Computed values

According to r2SCAN, Mn substituting for Ni at the coincidence interface of Si-terminated NiSi2(111) with Ti-terminated TiN(111) (one solute atom per 0.88 nm², matched at 7:12 surface cells, rotated by 10.9°, TiN strained by -2.8% and -2.8%) (remark: not checked against measurements; an idealized interface, with no sites tried inside the TiN; the conductor would break within itself first) has a ΔEFS of a substitutional solute, bulk NiSi2 site to NiSi2 fracture surface (negative if bound) of 0.66 eV.